Simulation summary

RbSb (P2$_{1}$2$_{1}$2$_{1}$, #19), (001) surface plane, film 12.7 angstroms in thickness by r2SCAN+rVV10 → E$_{vac}$ − E$_{VBM}$ 2.3 eV
CsZnBr3 (C2/m), (110) surface, 7.7 Å film by HSE12s → E$_{vac}$ − E$_{VBM}$ 7.4 eV
CoAsO$_{4}$ (Imma, #74), (110) surface plane, film 10.0 angstroms in thickness by hybrid DFT (HSE06) → E$_{vac}$ − E$_{VBM}$ 7.9 eV
Cs$_{2}$ZrCl$_{4}$Br$_{2}$ (C2/m, #12), (001) surface plane, film 12.2 angstroms in thickness by HSEsol → E$_{vac}$ − E$_{VBM}$ 7.3 eV
Mg$_{2}$Zn$_{3}$SSe$_{4}$ (R3m, #160), (11$\bar{2}$0) surface plane, film 6.0 angstroms in thickness by hybrid DFT (HSE06) → E$_{vac}$ − E$_{VBM}$ 6.5 eV
CsClF$_{6}$ (R$\bar{3}$m, #166), (11$\bar{2}$0) surface plane, film 5.7 angstroms in thickness by SG4 → E$_{vac}$ − E$_{VBM}$ 7.7 eV
SnGe$_{4}$S$_{2}$Te$_{3}$ (R3m, #160), (11$\bar{2}$0) surface plane, film 8.1 angstroms in thickness by DFT (r2SCAN) → E$_{vac}$ − E$_{VBM}$ 5.0 eV
Pb$_{3}$SnSe$_{4}$ (I4/mmm, #139), (100) surface plane, film 12.1 angstroms in thickness by r2SCAN+rVV10 → E$_{vac}$ − E$_{VBM}$ 4.3 eV
KLiZnTe$_{2}$ (I$\bar{4}$m2, #119), (100) surface plane, film 17.3 angstroms in thickness by r2SCAN+D3(BJ)-ATM → E$_{vac}$ − E$_{VBM}$ 4.4 eV
HPbOI (C2/m), sheet, 2 layers by DFT (LDA) → E$_{vac}$ − E$_{VBM}$ 6.0 eV
Cu$_{2}$InAlTe$_{4}$ (I$\bar{4}$2m, #121), (100) surface plane, film 15.2 angstroms in thickness by DFT (r2SCAN) → E$_{vac}$ − E$_{VBM}$ 4.6 eV
Cs$_{2}$AgCuO$_{4}$ (Amm2, #38), (010) surface plane, film 5.2 angstroms in thickness by DFT (PBEsol) → E$_{vac}$ − E$_{VBM}$ 3.2 eV
SrLaGaO$_{4}$ (I4mm, #107), (100) surface plane, film 5.8 angstroms in thickness by HSE12 → E$_{vac}$ − E$_{VBM}$ 5.3 eV
CdCl2-type CoCl2 (R-3m), sheet, 1 layer by r2SCAN+rVV10 → E$_{vac}$ − E$_{VBM}$ 6.9 eV
CaAg$_{2}$S$_{2}$ (P$\bar{3}$m1, #164), (11$\bar{2}$0) surface plane, film 10.3 angstroms in thickness by DFT (r2SCAN) → E$_{vac}$ − E$_{VBM}$ 4.9 eV
MgS$_{2}$ (R$\bar{3}$m, #166), (11$\bar{2}$0) surface plane, film 5.9 angstroms in thickness by HSE06@PBE → E$_{vac}$ − E$_{VBM}$ 5.5 eV